According to DFT-PBE, the (11-20) face of PbCdTe2 (R-3m) (8.8-Å-thick slab) has an electron affinity of 4.14 eV.
At the DFT-PBEsol level, the (10-11) face of rhombohedral antimony (R-3m) (18.0-Å-thick slab) (remark: doubtful: it includes the strain energy of another functional's geometry) shows an E_surf of 0.52 J/m^2.
According to DFT-PBE, CsKBa4As2Br4 (Imm2) has a B_0 of 20 GPa.
At the DFT-PBEsol level, AlInGa6N8 (P1) (remark: doubtful: it relaxed to a cell whose proportions differ from the given one's by over 8%) shows a mixing enthalpy with respect to Cm InGa3N4 and Cm AlGa3N4 of 1.165 meV atom⁻¹.
At the DFT (r2SCAN) level, Nb3Co4Al5 (Pm) shows a ΔE_f of -0.19 eV per atom.
According to DFT-PBE, V3MoO6 (R3) (remark: doubtful) has a magnetization M of 0.31 μB/atom.
According to DFT (r2SCAN), Ga3P2As (P-4m2) has a computed max. energy gap near E_F of 1.624 eV and a computed occupied-unoccupied gap of 1.624 eV.
At the DFT (r2SCAN) level, Cd4HgS5 (R3m) shows a cell volume per atom of 25.6 Å3/atom.